DFT results

- orthorhombic CsKLi4AsP (space group Pmm2, No. 25): PBEsol volume 23.8 Å³ per atom
- trigonal Hg3Mg5S5Se3 (space group P3m1, No. 156): PBEsol volume 24.8 Å³ per atom
- rhombohedral Hg2Zn3Se5 (space group R3m, No. 160): GW (G0W0@r2SCAN) theoretical band gap 0.59 eV
- tetragonal GaAlPBi (space group P-4m2, No. 115): PBEsol volume 25.5 Å³ per atom
- monoclinic CdHg3Te2Se2 (space group C2, No. 5): r2SCAN mean distance from Se to its 4 nearest neighbours 2.688 Å, mean distance from Te to its 4 nearest neighbours 2.832 Å
- tetragonal Sc2PtAg (space group P4/mmm, No. 123), lattice fixed to that of Sc2NiAg: PBEsol (remark: without LO-TO splitting) highest zone-center phonon 274 cm⁻¹
- monoclinic KNa2TlBr2Cl2 (space group P2/m, No. 10): SCAN electron effective mass 0.79 electron masses
- tetragonal SrCr2C2 (space group I4/mmm, No. 139), under biaxial strain of -0.5% in the (001) plane: vdW-DF-cx volume 13.7 Å³ per atom
- HfS2 (space group R-3m): vdW-DF3-opt1 theoretical smallest direct gap 1.911 eV
- monoclinic Sn3Ge3Se3STe2 (space group Cm, No. 8): PBEsol shear modulus (Hill average) 25.62 GPa, Young's modulus (Hill average) 63.99 GPa, highest zone-centre vibration of the computed cell 215.6 cm⁻¹, energy of mixing from Sn3Ge3Se4Te2 and Sn3Ge3S4Te2 in the Cm structure -2.620 meV/atom, Poisson's ratio (Hill average) 0.249, longitudinal speed of sound in a polycrystal 3.573 km/s
- tetragonal Ni2Au (space group I4/mmm, No. 139): PBEsol formation energy 0.11 eV per atom
- trigonal CdHg3Zn4Te8 (space group P3m1, No. 156): PBEsol (remark: doubtful) mean lattice thermal conductivity at 300 K 1.610 W/(m K), lattice thermal conductivity across the c axis at 300 K 1.868 W/(m K), lattice thermal conductivity along the c axis at 300 K 1.095 W/(m K), mean lattice thermal conductivity at 300 K with a single isotope of each element 1.629 W/(m K)